Zr₄NS (I4₁md), (100) facet, d_slab = 7.9 Å
functional: DFT-r2SCAN
nearest-neighbor distance averaged over all atoms: 2.255 Å
film thickness measured between the outermost atomic centers: 6.847 Å
shortest interatomic contact: 2.140 Å

Cu₂O (Cmcm), (100) facet, d_slab = 11.0 Å
functional: DFT-HSE06
nearest-neighbor distance averaged over all atoms: 1.844 Å
film thickness measured between the outermost atomic centers: 10.08 Å
shortest interatomic contact: 1.816 Å

PdNi3 (R-3m), (10-10) surface, 5.2 Å film
functional: DFT-PBEsol
nearest-neighbor distance averaged over all atoms: 2.409 Å
film thickness measured between the outermost atomic centers: 4.641 Å
shortest interatomic contact: 2.346 Å

PdAu₈ (I4/mmm), (110) facet, d_slab = 6.1 Å
functional: DFT-r2SCAN
nearest-neighbor distance averaged over all atoms: 2.850 Å
film thickness measured between the outermost atomic centers: 4.021 Å
shortest interatomic contact: 2.847 Å

Mo₂S₃Se (Pmc2₁), two-dimensional crystal, 1L
functional: HSE06+D3
nearest-neighbor distance averaged over all atoms: 2.401 Å
z_max − z_min of the atomic positions: 3.252 Å
cell length a: 3.168 Å
b-axis lattice constant: 5.481 Å

PbBiO2F (P21/m), (001) surface, 14.4 Å film
functional: DFT-HSE06
nearest-neighbor distance averaged over all atoms: 2.321 Å
film thickness measured between the outermost atomic centers: 13.62 Å
shortest interatomic contact: 2.229 Å

WMoGe₄ (Cmmm), (010) facet, d_slab = 4.1 Å
functional: DFT-r2SCAN
nearest-neighbor distance averaged over all atoms: 2.612 Å
film thickness measured between the outermost atomic centers: 2.587 Å
shortest interatomic contact: 2.572 Å

Ta2Nb5, (0001) film, about 13 Å thick ({111} on the underlying cubic axes), with V for the outermost Ta
functional: DFT-PBEsol
nearest-neighbor distance averaged over all atoms: 2.646 Å
z_max − z_min of the atomic positions: 11.23 Å
nearest-neighbor distance between a substituted site and the rest of the film: 2.342 Å

CaAu₂In₂ (I4/mmm), (100) facet, d_slab = 6.5 Å
functional: DFT-r2SCAN
nearest-neighbor distance averaged over all atoms: 2.832 Å
film thickness measured between the outermost atomic centers: 4.796 Å
shortest interatomic contact: 2.701 Å

Ag₄Zn₂Ga₅ (C2/m), (110) facet, d_slab = 8.7 Å
functional: DFT-r2SCAN
nearest-neighbor distance averaged over all atoms: 2.622 Å
film thickness measured between the outermost atomic centers: 7.157 Å
shortest interatomic contact: 2.542 Å

Y₅CuTe₄ (I4/m), (110) facet, d_slab = 13.4 Å
functional: DFT-r2SCAN
nearest-neighbor distance averaged over all atoms: 2.883 Å
film thickness measured between the outermost atomic centers: 12.51 Å
shortest interatomic contact: 2.623 Å

SrPo (Fm3̄m), (001) facet, d_slab = 6.8 Å
functional: DFT-HSE06
nearest-neighbor distance averaged over all atoms: 3.374 Å
film thickness measured between the outermost atomic centers: 3.685 Å
shortest interatomic contact: 3.374 Å

Ag₅Cu₄ (P31m), (101̄0) facet, d_slab = 16.5 Å
functional: DFT-r2SCAN
nearest-neighbor distance averaged over all atoms: 2.578 Å
film thickness measured between the outermost atomic centers: 15.47 Å
shortest interatomic contact: 2.403 Å

YNi2Ge (P63/mmc), (10-10) surface, 3.5 Å film
functional: DFT-r2SCAN
nearest-neighbor distance averaged over all atoms: 2.397 Å
film thickness measured between the outermost atomic centers: 2.446 Å
shortest interatomic contact: 2.388 Å

ScZrP₂ (P4/mmm), (110) facet, d_slab = 7.9 Å
functional: DFT-r2SCAN
nearest-neighbor distance averaged over all atoms: 2.581 Å
film thickness measured between the outermost atomic centers: 5.514 Å
shortest interatomic contact: 2.478 Å

CdGePAs (Cc), (010) facet, d_slab = 12.4 Å
functional: DFT-HSE06
nearest-neighbor distance averaged over all atoms: 2.413 Å
film thickness measured between the outermost atomic centers: 11.40 Å
shortest interatomic contact: 2.299 Å

LaRu₂Ge₂ (I4/mmm), (100) facet, d_slab = 8.5 Å
functional: DFT-r2SCAN
nearest-neighbor distance averaged over all atoms: 2.573 Å
film thickness measured between the outermost atomic centers: 6.586 Å
shortest interatomic contact: 2.403 Å

AgCu₃Al₂ (P3m1), (112̄0) facet, d_slab = 5.5 Å
functional: DFT-r2SCAN
nearest-neighbor distance averaged over all atoms: 2.451 Å

HgIrCl₆ (C2), two-dimensional crystal, number of layers: 2
functional: r2SCAN+D3(BJ)
nearest-neighbor distance averaged over all atoms: 2.366 Å
z_max − z_min of the atomic positions: 8.310 Å
average spacing between neighboring layers: 5.577 Å

Sr2Mg6Sn3 (P-62m), (10-10) surface, 7.5 Å film
functional: DFT-r2SCAN
nearest-neighbor distance averaged over all atoms: 2.988 Å
film thickness measured between the outermost atomic centers: 5.754 Å
shortest interatomic contact: 2.838 Å

Ti₄MnIr, (110)-oriented film, roughly 8 Å in thickness, outermost Ir sites occupied by Cu
functional: DFT-PBEsol
nearest-neighbor distance averaged over all atoms: 2.487 Å
z_max − z_min of the atomic positions: 6.338 Å
nearest-neighbor distance between a substituted site and the rest of the film: 2.597 Å

Rh4Pt5Zn (P4/mmm), (101) surface, 8.1 Å film
functional: DFT-PBEsol
nearest-neighbor distance averaged over all atoms: 2.606 Å
film thickness measured between the outermost atomic centers: 7.259 Å
shortest interatomic contact: 2.535 Å

Pt3Se4Te2 (Cm), sheet, 2 layers
functional: r2SCAN+D3(BJ)
nearest-neighbor distance averaged over all atoms: 2.551 Å
z_max − z_min of the atomic positions: 8.292 Å
average spacing between neighboring layers: 5.444 Å

double perovskite Ca₂CoTeO₆, (010) facet, d_slab = 8.4 Å
functional: DFT-HSE06
nearest-neighbor distance averaged over all atoms: 1.933 Å
film thickness measured between the outermost atomic centers: 7.720 Å
shortest interatomic contact: 1.698 Å